| crystal | symmetry | case | method | remark | result | experiment |
|---|---|---|---|---|---|---|
| tetragonal ZrAgGa2 intermetallic | P4/mmm, no. 123 | - | DFT-PBEsol | - | formation enthalpy -0.45 eV per atom | - |
| tetragonal TiNi5Al4 intermetallic | P4/mmm, no. 123 | constrained to the ScNi5Al4 lattice | r2SCAN+rVV10 | - | mean density of states in a window of roughly ±0.2 eV centred on EF 0.638 states/eV per atom | - |
| trigonal Sr2TeI2 | P-3m1, no. 164 | -1% isotropic strain within the (0001) plane | r2SCAN+D3(BJ) | - | lowest optical-branch frequency at the BZ center (negative for an imaginary mode) 45.21 cm^-1 | - |
| 2H-WSe2 | - | at 1.5 GPa | DD-RSH-CAM | - | calculated Eg 1.32 eV | WSe2 (P63/mmc): band gap 1.2 eV (n-type) |
| AgRhS2 | R-3m | - | SevenNet-l3i5 (machine-learned potential) | - | formation enthalpy -0.32 eV per atom | - |
| cubic barium ruthenium hydride Ba2RuH6 | Fm-3m, no. 225 | - | WC | - | volume 14.0 Å³ per atom | - |
| tetragonal silver cadmium selenide Ag2CdSe4 | I41/a, no. 88 | at 8 GPa | rMS-RPBEl | - | calculated smallest direct gap 0.608 eV | - |
| tetragonal barium strontium tin nitride BaSrSn2N4 | I-4, no. 82 | uniaxially strained by -1% along [110] | DFT-PBEsol | doubtful | ε∞ (isotropic average) 6.802; direction-averaged n(0) 2.608 | - |
| tetragonal RuIrCu intermetallic | P4/nmm, no. 129 | - | PET-OMat-S (machine-learned potential) | - | volume 13.5 Å³ per atom | - |
| trigonal zinc tin fluoride ZnSnF6 | P312, no. 149 | - | vdW-DF2 | - | hole effective mass (harmonic mean over directions) 2.804 mₑ; shear modulus (VRH average) 25.97 GPa; E_Hill 66.39 GPa; stiffness matrix element C11 69.16 GPa; stiffness matrix element C12 30.54 GPa | - |
| MgGeP2 | I-42d | +1.5% shear strain between [100] and [001] | LC-ωPBE+SOC | - | calculated smallest direct gap 6.298 eV; E_strained − E_unstrained 0.872 meV per atom; shear stress τ 0.880 GPa | unstrained MgGeP2 (sphalerite, F-43m): band gap 2.0 eV |
| rhombohedral Ir2Cu2Pd intermetallic | R-3m, no. 166 | - | DFT-r2SCAN | - | lowest optical-branch frequency at the BZ center (negative for an imaginary mode) 56.22 cm^-1 | - |
| monoclinic scandium aluminum oxide ScAlO3 | P21/m, no. 11 | +3% equibiaxial strain in (100), other strain components zero | DFT-PBEsol | without LO-TO splitting | highest phonon wavenumber at q = 0 (without LO–TO splitting) 744 cm^-1 | - |
| cubic SrYAl4 intermetallic | F-43m, no. 216 | -1% isotropic strain within the (110) plane | HSE12s+SOC | - | calculated Eg 0.00 eV | - |
| cubic Zr6AuAg intermetallic | Pm-3, no. 200 | - | MS1 | - | mean density of states in a window of roughly ±0.2 eV centred on EF 1.123 states/eV per atom | - |
| rhombohedral titanium selenide Ti2Se3 | R-3c, no. 167 | - | DFT-r2SCAN | - | ρ_calc 5.329 g/cm^3; mean NN distance 2.550 angstrom; lattice parameter a 6.396 angstrom; lattice constant c 17.56 angstrom; average nearest-neighbor distance at the 6-coordinate Ti site 2.586 angstrom | - |